Simulation summary

crystal & space group & case & method & result \\
\hline
AuKH$_{3}$ & I4/mmm & - & vdW-DF2 & mean atomic volume 16.2 Å³ per atom \\
RuCo5Cu2 & P-6m2 & +2.25% shear strain between [11-20] and [0001] & PBEsol & average distance from each atom to its closest neighbor 2.443 Å; smallest first-neighbour distance of cobalt 2.397 Å; maximum first-shell Co–neighbour separation r$_{max}$ 2.565 Å \\